Calculated properties

Compound	Symmetry	Method	Surface energy by the RPA [J/m²]
B2 AuMg	-	RPA on RPBE's orbitals, for r²SCAN's lowest face	1.11
CeSrN2	No. 166	RPA on RPBE's orbitals, for r²SCAN+rVV10's lowest face	0.82